Within HSE06-D3(BJ)//r2SCAN+rVV10 with a ωB97M-V cluster correction, the reaction O-H* + Ge(OMe)4 → O-Ge(OMe)3* + MeOH (first ligand exchange) on α-cristobalite SiO2(101) with a single-silanol density of 4.9 nm⁻² (slab area 1.63 nm² per cell) (remark: r2SCAN+rVV10 missed its lab check on barriers) is found to have a ΔE‡ relative to the adsorbed reactants of 0.96 eV, an E_TS relative to the separated reactants of -0.24 eV and an E_a,rev (from adsorbed products) of 1.17 eV.
The reaction O-H* + Fe(iPr-amd)2 → O-Fe(iPr-amd)* + HiPr-amd (first ligand exchange; iPr-amd = N,N'-diisopropylacetamidinato) on (0001)-oriented α-Al2O3 with a hydroxylated surface, 15.3 bridge-bonded OH per nm² (periodic surface cell, 1.37 nm²) was studied in r2SCAN+rVV10 (remark: this method missed its lab check on barriers; crowded by its periodic images), where its activation energy with respect to the adsorbed reactant equals 0.31 eV, its transition state energy with respect to the isolated reactants equals -0.98 eV and its activation energy of the reverse reaction starting from the adsorbed products equals 0.39 eV.
The ligand transfer F* + Hacac → acac* + HF, which hands acac to the added Hf atom (originally bonded to 6 F) on HfF4(100) with an extra HfF4 formula unit (1.52 nm^2 surface supercell) was studied in r2SCAN+rVV10 (remark: this method missed its lab check on barriers; a higher saddle may lie on the way; a lower path may exist), where its reaction barrier with respect to the adsorbed reactant equals 1.79 eV, its TS energy relative to separated reactants equals -0.33 eV and its reverse activation barrier relative to an intermediate equals 1.33 eV.
The etch step (*C)3Si• + HF(g) → (*C)3SiF + H(g) (the dangling bond taking F from HF) on H-covered 4H-SiC(0001) with one adatom bound to each topmost Si (supercell cross-section 0.98 nm²) was studied in rev-vdW-DF2//r2SCAN+rVV10 (remark: r2SCAN+rVV10 missed its lab check on barriers; a lower path may exist; on the hexagonally stacked one of this polytype's two terraces; semilocal DFT tends to lower or remove radicals' barriers), where its reaction barrier measured from the adsorbed initial state equals 0.88 eV, its barrier height relative to the separated reactants equals 0.68 eV and its reverse barrier height measured from the adsorbed product state equals 1.05 eV.
The reaction Pt(MeCp)Me3 → Pt(MeCp)Me2* + Me* (dissociative adsorption) on unpassivated Al(111) surface (periodic surface cell, 1.10 nm²) was studied in rev-vdW-DF2//r2SCAN+rVV10 (remark: r2SCAN+rVV10 missed its lab check on barriers; a barrierless path may exist; a higher saddle may lie on the way; a lower path may exist), where its activation energy with respect to the adsorbed reactant equals 0.21 eV, its transition state energy with respect to the isolated reactants equals -0.86 eV and its max(E_j − E_i) over all states i and later states j of the reaction path equals 0.21 eV.
Within rev-vdW-DF2//r2SCAN+rVV10, the reaction N-W(NtBu)2(NMe2)* + NH3 + NH3 → N-W(NtBu)2(NH2)* + HNMe2 + NH3 (co-reactant's ligand exchange; following N-H* + W(NtBu)2(NMe2)2 → N-W(NtBu)2(NMe2)* + HNMe2; the grafted W is bonded to one NH of the surface) on β-Si3N4(0001) with 6.0 NH2 and 6.0 NH per nm² (1.50 nm² cell) (remark: r2SCAN+rVV10 missed its lab check on barriers; a higher saddle may lie on the way) is found to have a ΔE‡ relative to the adsorbed reactants of 1.86 eV, an E_TS relative to the separated reactants of 1.16 eV and an E_a,rev (from adsorbed products) of 0.78 eV.
The reaction F* + SiMe3* → SiMe3F (ligand's removal by a reducing agent's fragment; following SiMe3F → SiMe3* + F*; the grafted Si is bonded to three Cu of the surface) on unpassivated Cu(111) surface (periodic surface cell, 0.88 nm²) was studied in r2SCAN+rVV10 (remark: not checked against measurements), where its activation barrier equals 0.79 eV and its activation energy of the reverse reaction starting from the adsorbed products equals 1.57 eV.
Within ωB97M-V//r2SCAN+rVV10, the reaction O-H* + O-TiF3* → (O)2TiF2* + HF (later ligand exchange; following O-H* + TiF4 → O-TiF3* + HF; the grafted Ti is bonded to one O and one OH of the surface) on hydroxylated anatase TiO2(001), with 4.7 terminal OH per nm² (1.28 nm² cell) (remark: r2SCAN+rVV10 missed its lab check on barriers) is found to have an activation barrier of 0.73 eV, an activation energy of the reverse reaction starting from the adsorbed products of 0.29 eV and an overall kinetic barrier for reaction and desorption (largest cumulative climb between any state and a later one) of 0.78 eV.
Within ωB97M-V//r2SCAN+rVV10, the ligand transfer F* + SiHCl(CH3)2 → H* + SiFCl(CH3)2, which hands H to a top Zr atom (originally bonded to 6 F) on β-ZrF4(100) (1.54 nm² cell) (remark: r2SCAN+rVV10 missed its lab check on barriers; a lower path may exist) is found to have a reaction barrier with respect to the adsorbed reactant of 0.95 eV, a TS energy relative to separated reactants of 0.28 eV, an E_a,rev (from the adsorbed products) of 0.49 eV and an overall barrier height with desorption, max(E_j − E_i) for state j after state i of 1.62 eV.
The reaction Ga-O + H2O → Ga-OH + H-O of one molecule with one Ga-O bond in amorphous InGaZnO4 (at one 1.84 Å bond picked as typical, with the attacked Ga bonded to 4 O, and the leaving O to 2 Ga and 1 Zn at angles of 118° and 122° to the bond) was studied in r2SCAN+rVV10 (remark: barely checked against measurements; a learned potential made the glass; other bonds change too; probably about 0.2 eV too low, to judge by coupled cluster on molecules; the search is unsure in glasses with a metal; includes the molecule's move from another atom, where it may react more easily; the attacked bond doesn't fully break), where its activation barrier ΔE‡ referenced to the molecule's most stable precursor state at the bond equals 0.20 eV.
The reaction SiH2Cl2(g) → SiH2Cl* + Cl* (dissociative adsorption) at two neighbouring rebonded atoms at a step's foot (bare Si and bare Si) on otherwise H-saturated Si(001)(2×1) containing rebonded SB steps (periodic surface cell, 4.73 nm²) was studied in rev-vdW-DF2//r2SCAN+rVV10 (remark: r2SCAN+rVV10 missed its lab check on barriers; a lower path may exist), where its activation energy with respect to the adsorbed reactant equals -0.04 eV, its transition state energy with respect to the isolated reactants equals -0.42 eV, its backward reaction barrier equals 2.15 eV and its max(E_j − E_i) over all states i and later states j of the reaction path equals 0.00 eV.
Within rev-vdW-DF2//r2SCAN+rVV10, the reaction CH3* + H* → CH4(g) (recombinative desorption) at the two atoms of one dimer (Ga-CH3 and As-H) on otherwise bare GaAs(001)-c(4×4)α surface (site: central dimer of a block, cell area: 1.28 nm²) (remark: r2SCAN+rVV10 missed its lab check on barriers; the surface rearranged as it relaxed) is found to have an activation barrier of 1.39 eV and an activation energy of the reverse reaction starting from the adsorbed products of 1.91 eV.
Within r2SCAN+rVV10, the reaction WF5* → WF4* + F* (further dissociation; following WF6 → WF5* + F*; the grafted W is bonded to three Rh of the surface) on unpassivated Rh(111) surface (periodic surface cell, 0.99 nm²) (remark: not checked against measurements; r2SCAN+rVV10's magnetism here may be an artefact) is found to have an activation barrier of 0.41 eV and a backward reaction barrier of 0.33 eV.
The ligand transfer Cl* + Zn(CH3)2 → CH3* + ZnCl(CH3), which hands CH3 to a top Hf atom (originally bonded to 4 O and 3 Cl) on m-HfO2(-111) chlorinated to 9.2 Cl per nm² (1.31 nm^2 surface supercell) was studied in ωB97M-V//r2SCAN+rVV10 (remark: r2SCAN+rVV10 missed its lab check on barriers; includes the strain of a crowded layer), where its reaction barrier with respect to the adsorbed reactant equals 0.98 eV and its TS energy relative to separated reactants equals 0.56 eV.
Within r2SCAN+rVV10, the ligand transfer F* + B(CH3)3 → CH3* + BF(CH3)2, which hands CH3 to a top Ga atom (originally bonded to 3 F and 2 O) on fluorinated β-Ga2O3(010), θ(F) = 11.6 nm⁻² (1.37 nm^2 surface supercell) (remark: this method missed its lab check on barriers; the surface is metastable, as it has a lower form) is found to have a reaction barrier with respect to the adsorbed reactant of 0.36 eV, a TS energy relative to separated reactants of -0.27 eV, an E_a,rev (from the adsorbed products) of 1.46 eV and an overall barrier height with desorption, max(E_j − E_i) for state j after state i of 1.20 eV.
The reaction CH3* + H* → CH4(g) (recombinative desorption) at two bonded surface atoms (In-CH3 and N-H) on otherwise bare InN(10-10) (periodic surface cell, 1.61 nm²) was studied in rev-vdW-DF2//r2SCAN+rVV10 (remark: r2SCAN+rVV10 missed its lab check on barriers), where its activation barrier equals 2.29 eV and its activation energy of the reverse reaction starting from the adsorbed products equals 1.04 eV.
The reaction CH3* + H* → CH4(g) (recombinative desorption) at two bonded surface atoms (In-CH3 and Sb-H) on otherwise clean InSb(110) (1.80 nm² cell) was studied in HSE06-D3(BJ)//r2SCAN+rVV10 (remark: r2SCAN+rVV10 missed its lab check on barriers), where its activation barrier equals 1.42 eV and its activation energy of the reverse reaction starting from the adsorbed products equals 2.28 eV.
The etch step CH3Cl(g) → CH3 (on 1 Al and 2 Ru) + Cl (on 2 Ru) (CH3Cl breaking its C-Cl bond) on bare (110) facet of RuAl (1.00 nm^2 surface supercell) was studied in rev-vdW-DF2//r2SCAN+rVV10 (remark: not checked against measurements; its electronic state is in doubt; r2SCAN+rVV10's magnetism here may be an artefact), where its reaction barrier with respect to the adsorbed reactant equals 0.73 eV, its TS energy relative to separated reactants equals 0.05 eV and its backward reaction barrier equals 2.18 eV.
The etch step (*C)2(*CH)CH + OH(g) → (*C)2(*CH)C• + H2O(g) (OH• taking H) on H-terminated diamond(100)-(2×1) with one H per dimer atom (1.01 nm^2 surface supercell) was studied in r2SCAN+rVV10 (remark: this method missed its lab check on barriers; no saddle was found; semilocal DFT tends to lower or remove radicals' barriers; the barrier from the intact adsorbed state is unknown), where its energy barrier from the start of the reaction path equals 0.00 eV and its overall barrier height with desorption, max(E_j − E_i) for state j after state i equals 0.35 eV.
Within r2SCAN+rVV10, the reaction H2S(g) → SH* + H* (dissociative adsorption; SH goes to the Al atom and H to the Sb atom) at two bonded surface atoms (bare Al and bare Sb) on clean AlSb (110) (periodic surface cell, 1.61 nm²) (remark: this method missed its lab check on barriers) is found to have an activation energy with respect to the adsorbed reactant of 0.86 eV, a transition state energy with respect to the isolated reactants of -0.13 eV and a backward reaction barrier of 0.68 eV.
The etch step *GaBr2 + Br2(g) → *GaBr2-Br + Br (on 1 P), where Br is shared with Ga (Br2 splitting its Br-Br bond; once the site has reacted with 2 Br2) on unpassivated GaP(110) surface (supercell cross-section 1.25 nm²) was studied in r2SCAN+rVV10 (remark: not checked against measurements; a barrierless path may exist; a higher saddle may lie on the way; a lower path may exist; the molecule first splits at other atoms; the saddle covers only a later part of the step), where its activation energy E_a referenced to the path's starting point equals 0.25 eV and its barrier height relative to the separated reactants equals -2.75 eV.
Within ωB97M-V//r2SCAN+rVV10, the etch step (*Ge)3GeF + MeOH(g) → (*Ge)3Ge(OCH3) + HF(g) (MeOH replacing F) on Ge(111), with one F on each top Ge atom (1.25 nm² cell) (remark: r2SCAN+rVV10 missed its lab check on barriers) is found to have a reaction barrier with respect to the adsorbed reactant of 0.49 eV, a TS energy relative to separated reactants of -0.21 eV, an E_a,rev (from the adsorbed products) of 0.33 eV and an overall barrier height with desorption, max(E_j − E_i) for state j after state i of 0.63 eV.
Within HSE06-D3(BJ)//r2SCAN+rVV10, the etch step (*Ge)2(*SiH)Ge(OH) + H2O(g) + H2O(g) → (*Ge)(*SiH)Ge(OH)2 + *GeH + H2O(g) (H2O breaking the Ge-Ge back bond, with a second H2O as the proton's relay) on (100) surface of Si0.5Ge0.5 in the 2×1 reconstruction with one H at each end of every dimer (supercell cross-section 1.22 nm²) (remark: r2SCAN+rVV10 missed its lab check on barriers; one random arrangement of the alloy) is found to have a reaction barrier measured from the adsorbed initial state of 2.04 eV, a barrier height relative to the separated reactants of 1.13 eV and a reverse barrier height measured from the adsorbed product state of 1.08 eV.
The ligand transfer F* + BCl3 → Cl* + BFCl2, which hands Cl to a top Cd atom (originally bonded to 7 F) on (111) facet of CdF2 (1.50 nm^2 surface supercell) was studied in r2SCAN+rVV10 (remark: this method missed its lab check on barriers; a barrierless path may exist; the saddle may be that of another motion), where its reaction barrier with respect to the adsorbed reactant equals 0.17 eV, its TS energy relative to separated reactants equals -1.45 eV and its E_a,rev (from the adsorbed products) equals 0.25 eV.